Ir₄ZnSn₇ (space group Immm, no. 71), close pair by optB88-vdW (remark: doubtful: it includes the strain energy of another functional's geometry) → defect–defect interaction energy (negative if attractive) 0.226 eV
Y₂Sn₃Sb (space group I4₁/amd, no. 141), Al incorporated on the Sn sublattice (Al_Sn) (12-fold site), 1 in 12 by HSE06 (remark: doubtful: it includes the strain energy of another functional's geometry) → ΔE_sub 0.57 eV
Sr₅Ag₃ (space group Fmmm, no. 69) by r2SCAN → cell length a 11.92 Å, unit-cell edge length b 11.92 Å, lattice constant c 16.14 Å
Fr₂NaInF₆ (space group Fm3̄m, no. 225), (110) surface plane, 12.7 Å film by HISS (remark: doubtful: it includes the strain energy of another functional's geometry) → surface energy σ 0.31 J m⁻²
Mg2CdS2Se (space group Cmc21) by r2SCAN → formation energy from the elements -1.33 eV/atom
TaNbFe₂B₂ (space group Amm2, no. 38), neutral Ta vacancy (V_Ta), 30-atom cell, from the pure elements by MACE-MPA-0 (machine-learned potential) → formation energy 3.78 eV
stannite Cu2ZnSiTe4 (space group I-42m), Ta substituting for Cu, 1 in 10 by PBEsol (remark: doubtful: the moment doesn't fit the electron count, so bands are partly filled on this k-mesh) → net spin magnetisation per cell 1.188 Bohr magnetons, maximum local spin moment 0.479 Bohr magnetons
Zr₃TaN₂ (space group Cmcm, no. 63), (100) surface plane, 11.4 Å film by PBEsol → surface energy σ 2.46 J m⁻²
Ti₂C (space group Fd3̄m, no. 227) by AM05 → N(E) within ~0.4 eV of E_F 0.533 states/eV per atom
MgCeNi₄ (space group F4̄3m, no. 216) by PBEsol (remark: doubtful: the moment doesn't fit the electron count, so bands are partly filled on this k-mesh) → maximum local spin moment 0.058 Bohr magnetons
Zn3Ta2O8 (space group C2/c), Pd substituting for Ta, 1 in 4 by LDA (remark: doubtful: it includes the strain energy of another functional's geometry) → ΔE_sub 10.46 eV
Mo2AsP (space group Pmc21) by PBEsol → cell volume per atom 15.0 Å^3/atom